DFT results

HSE06+rVV10 on r²SCAN+rVV10 geometries run on one Sb atom on free-standing monolayer 1H-WSe2 with O in place of one Se of the upper face, where it lands from above, in a periodic sheet of 81 atoms finished: HOMO energy relative to the vacuum level on the atom's side = -5.63 eV, LUMO energy relative to the vacuum level on the atom's side = -3.60 eV
PBE0-D3(BJ) on r²SCAN+rVV10 geometries run on amorphous Si:H at 10 at.% H concentration (cell composition H12Si108), reaction Si-Si + H2 → Si-H + H-Si of one molecule with one Si-Si bond, one typical site, d(Si–Si) = 2.44 Å, attacked Si bound to 4 Si, leaving Si to 4 Si, ∠(attacked–leaving–neighbor) = 99°, 107°, 132° (remark: barely checked against measurements; a learned potential made the glass; other bonds change too; some cells of the glass have a lower form; probably about 0.2 eV too low, to judge by coupled cluster on molecules; the highest of 4 saddles) finished: energy of the transition state with respect to the separated reactants (free molecule and glass) = 2.44 eV
ωB97M-V//ωB97X-D3(BJ) run on SnCl2Br⁺ formation from gaseous SnCl2Br2⁺ by neutral loss of Br (remark: not checked against measurements) finished: ΔE of dissociation at 0 K = 0.94 eV
transition-state theory on optB88-vdW//r²SCAN+rVV10 run on AlN(0001) surface terminated by NH2 on three quarters of the top Al and by NH3 on the remaining quarter, reaction N-H* + HfCp(OMe)3 → N-Hf(C5H5)(OMe)2* + MeOH (HfCp(OMe)3 = (cyclopentadienyl)trimethoxohafnium), 1.00 nm² periodic slab, gas held at 10 Pa (remark: r2SCAN+rVV10 missed its lab check on sticking probabilities; a lower path may exist; the polar slab has an unscreened field) finished: log₁₀ of the net reaction rate per surface site (s⁻¹) at 150 °C, side reactions ignored = -10.3, log₁₀ of the net reaction rate per surface site (s⁻¹) at 250 °C, side reactions ignored = -9.4, log₁₀ of the net reaction rate per surface site (s⁻¹) at 350 °C, side reactions ignored = -8.7, log₁₀ of the net reaction rate per surface site (s⁻¹) at 450 °C, side reactions ignored = -8.2
transition-state theory on r²SCAN+rVV10 run on amorphous Si3N4 with 4.3 NH2 and 4.3 NH per nm², reaction [C2H3O2]* + Hf(MeCp)2Me2 → Me* + [C2H3O2]Hf(MeCp)2Me (Hf(MeCp)2Me2 = dimethylbis(methylcyclopentadienyl)hafnium) at a full inhibitor layer of acetic acid (bound by AcOH + NH2* → C2H3O2* + NH3; 4.3 per nm²), less one molecule per cell,, 1.16 nm² cell, gas at 10 Pa (remark: not checked against measurements; from a constrained structure, not a true saddle; its edge-sharing tetrahedra may be unusually reactive; one patch of a glass that a learned potential made; the slab has a lower form; with estimated vibrations) finished: log10(k_−1/s⁻¹) for the reverse step at 250 °C = -10.3, log10 of the reactive sticking probability at 250 °C = -15.0
a collision-limit estimate on ωB97M-V//PBE0-D3(BJ) run on gas-phase reaction Ir(thd)(chd) → Ir(thd) + chd, chd: 1,3-cyclohexadiene, thd: 2,2,6,6-tetramethyl-3,5-heptanedionato (remark: not checked against measurements) finished: upper-limit estimate of log10(k_∞ / s⁻¹) at T = 200 °C = -24.4, upper-limit estimate of log10(k_∞ / s⁻¹) at T = 300 °C = -16.5, upper-limit estimate of log10(k_∞ / s⁻¹) at T = 400 °C = -11.1
LAK on r²SCAN geometries run on Si3Ge (P-4m2) with a substitutional Sb concentration of 2.5×10²⁰/cm³ (0.694% of Si lattice sites), ordered alloy, periodic array of neutral dopants, site beside 2 Si and 2 Ge, at the undoped r2SCAN lattice, site symmetry mm2, no spin-orbit coupling (remark: not checked against measurements; another form is close in energy, and other methods may prefer it) finished: number of free electrons per dopant atom = 1
r²SCAN+rVV10//rev-vdW-DF2 run on SiH3SiHSiH3 surface species on NiSi(010) with Ni and Si in the outermost layer (axis lengths b < a < c) (remark: the same calculation in rev-vdW-DF2 missed its lab check; the surface itself rearranges; a bond is so stretched that an adsorbate may be little more than its pieces; some starts fell apart, so it may be short-lived) finished: E_form using SiH4 gas and H2 gas as references = -2.26 eV
PBE0-D3(BJ)//ωB97X-D3(BJ) run on gas-phase ion-pair formation e⁻ + GeH3Ph → GeH3⁻ + Ph⁺ + e⁻ (remark: not checked against measurements) finished: thermodynamic threshold (T = 0 K) = 10.29 eV
one-shot HSE06 on r²SCAN+rVV10 orbitals and geometries run on 5-cation-layer free-standing (111) slab of cubic P-43m ZrO2, each face losing 2 O per 45 Å² and gaining 2 F for every O lost (remark: not checked against measurements; the film left that phase as it relaxed, and what it became depends on the search; the k-mesh can miss a band edge) finished: average ionization potential of the two surfaces = 9.93 eV, E_ea averaged over the two sides = 3.93 eV, calculated band gap (counting any surface states) = 6.00 eV
r²SCAN ΔSCF run on wurtzite GaN (P63mc), P on N's site next to interstitial H, charge -1, atom: Ga with 1 H at 1.63 Å, 3 N at 1.99 to 2.00 Å and 1 P at 2.25 Å, 1.6 Å from the defect (remark: such values missed their lab check, which had only other elements) finished: ΔE_B(Ga 2p) relative to the perfect crystal = -1.07 eV, initial-state contribution to the Ga 2p core-level shift relative to the perfect crystal = -0.80 eV, ΔE_B(Ga 2p) due to final-state effects (vs. the pristine host) = -0.27 eV
r2SCAN run on low quartz (SiO2), Zr-P pair (Zr_Si–P_Si), in the q = +1 charge state finished: net atomic charge from Bader analysis for one O atom 0.6 Å from the center of the defect = -1.46 e, net atomic charge from Bader analysis for one O atom 2.3 Å from the center of the defect = -1.58 e, q_Bader(O) for one atom 2.6 Å from the defect center (lower of 2 distinct values at this distance) = -1.57 e, Bader charge of one O atom 2.6 Å from the defect center (higher value of the 2 types at that distance) = -1.42 e, q_Bader(O) for one atom 2.9 Å from the defect center (lower of 2 distinct values at this distance) = -1.58 e, Bader charge of one O atom 2.9 Å from the defect center (higher value of the 2 types at that distance) = -1.42 e